Simulation summary

r²SCAN+rVV10 gives LiW3Te3 (P63/m) a D_calc of 9.48 g cm⁻³, an energy above the lowest-energy combination of other phases of 87 meV atom⁻¹, an energy of cohesion of 5.13 eV per atom and a total DOS at the Fermi energy of 0.15 per eV per atom. r2SCAN gives orthorhombic Pd2B (Pnnm) a D_calc of 9.76 g cm⁻³, an energy above the lowest-energy combination of other phases of -32 meV atom⁻¹, an energy of cohesion of 5.07 eV per atom and a total DOS at the Fermi energy of 0.26 per eV per atom. Measurements on Pd2B (Pnnm) find a density of 9.93 g/cm³ (anti-CaCl2 type, calculated from lattice constants, X-ray). LAK gives tetragonal K2LiVSi2 (P-4m2) a D_calc of 2.12 g cm⁻³, an energy above the lowest-energy combination of other phases of 328 meV atom⁻¹ and a total DOS at the Fermi energy of 0.12 per eV per atom. r2SCAN predicts that tetragonal Y2NF3 (P-4m2) has a D_calc of 5.03 g cm⁻³, an energy above the lowest-energy combination of other phases of 105 meV atom⁻¹ and an energy of cohesion of 6.15 eV per atom. r2SCAN predicts that monoclinic CsNa2Be6(BO3)5 (C2) has a D_calc of 2.70 g cm⁻³, an energy above the lowest-energy combination of other phases of 7 meV atom⁻¹ and an energy of cohesion of 6.13 eV per atom. r2SCAN gives orthorhombic MgMnGe (Pnma) a D_calc of 4.81 g cm⁻³, an energy above the lowest-energy combination of other phases of 36 meV atom⁻¹, an energy of cohesion of 3.21 eV per atom and a total DOS at the Fermi energy of 0.18 per eV per atom. r²SCAN+rVV10 predicts that Li2CdBr4 (Cmmm) has a D_calc of 4.41 g cm⁻³, an energy above the lowest-energy combination of other phases of 6 meV atom⁻¹ and an energy of cohesion of 2.94 eV per atom. r²SCAN+U+rVV10 gives monoclinic KFeSiO4 (P21) a D_calc of 3.08 g cm⁻³ and an energy above the lowest-energy combination of other phases of 0 meV atom⁻¹. r²SCAN+U predicts that tetragonal CuZn4O5 (I-4) has a D_calc of 5.78 g cm⁻³. r2SCAN predicts that orthorhombic hafnium titanate (HfTiO4) (Pbcn) has a D_calc of 7.10 g cm⁻³, an energy above the lowest-energy combination of other phases of 51 meV atom⁻¹ and an energy of cohesion of 7.25 eV per atom. r2SCAN predicts that BiCl3 (R-3c) has a D_calc of 4.41 g cm⁻³, an energy above the lowest-energy combination of other phases of 10 meV atom⁻¹ and an energy of cohesion of 2.68 eV per atom. As measured, BiCl3 (Pna21) has a cohesive energy of 951.2 kJ/mol (298.15 K, enthalpy of atomisation at 298 K). As measured, BiCl3 (phase not stated) has a density of 4.75 g/cm³ (298 K). r2SCAN predicts that orthorhombic Ta2NbN5 (Cmcm) has a D_calc of 8.51 g cm⁻³, an energy above the lowest-energy combination of other phases of 3 meV atom⁻¹ and an energy of cohesion of 6.96 eV per atom. r2SCAN gives orthorhombic Sc2SiSe (Cmcm) a D_calc of 4.26 g cm⁻³, an energy above the lowest-energy combination of other phases of 4 meV atom⁻¹, an energy of cohesion of 5.18 eV per atom and a total DOS at the Fermi energy of 0.45 per eV per atom. r²SCAN+rVV10 predicts that tetragonal CdGa2GeAs4 (I-4) has a D_calc of 5.46 g cm⁻³, an energy above the lowest-energy combination of other phases of 31 meV atom⁻¹ and an energy of cohesion of 3.22 eV per atom. r²SCAN+U gives tetragonal V3B7O12NI (I-4c2) a D_calc of 4.13 g cm⁻³, an energy above the lowest-energy combination of other phases of 36 meV atom⁻¹ and a total DOS at the Fermi energy of 0.26 per eV per atom. r2SCAN predicts that triclinic Zn8(NH2)8ClF7 (P1) has a D_calc of 3.24 g cm⁻³, an energy above the lowest-energy combination of other phases of 9 meV atom⁻¹ and an energy of cohesion of 3.37 eV per atom. r2SCAN gives TbNiC2 (Amm2) a D_calc of 8.24 g cm⁻³, an energy above the lowest-energy combination of other phases of -73 meV atom⁻¹ and a total DOS at the Fermi energy of 0.28 per eV per atom. r2SCAN predicts that tetragonal BeGeN2 (P41212) has a D_calc of 4.75 g cm⁻³, an energy above the lowest-energy combination of other phases of 47 meV atom⁻¹ and an energy of cohesion of 5.03 eV per atom. r²SCAN+rVV10 gives triclinic LiMg11HgAu5Al6O24 (P-1) a D_calc of 6.81 g cm⁻³, an energy above the lowest-energy combination of other phases of 41 meV atom⁻¹ and an energy of cohesion of 5.28 eV per atom. r2SCAN gives rhombohedral SrErS2 (R-3m) a D_calc of 5.71 g cm⁻³, an energy above the lowest-energy combination of other phases of 33 meV atom⁻¹ and a total DOS at the Fermi energy of 0.33 per eV per atom. r2SCAN gives Sr2Bi2O5 (P21/m) a D_calc of 6.55 g cm⁻³, an energy above the lowest-energy combination of other phases of -26 meV atom⁻¹ and an energy of cohesion of 4.61 eV per atom. Measurements on Sr2Bi2O5 (phase not stated) find a density of 6.628 g/cm³ (from XRD lattice parameters). r²SCAN+rVV10 predicts that trigonal AlSi2C2N (P3m1) has a D_calc of 3.24 g cm⁻³, an energy above the lowest-energy combination of other phases of 36 meV atom⁻¹ and an energy of cohesion of 6.34 eV per atom. r²SCAN+rVV10 gives tetragonal ZnBeTe2 (I-42d) a D_calc of 5.46 g cm⁻³, an energy above the lowest-energy combination of other phases of 6 meV atom⁻¹ and an energy of cohesion of 3.14 eV per atom. r2SCAN gives orthorhombic calcium hafnate (CaHfO3) (Cmcm) a D_calc of 7.12 g cm⁻³, an energy above the lowest-energy combination of other phases of 65 meV atom⁻¹ and an energy of cohesion of 6.98 eV per atom.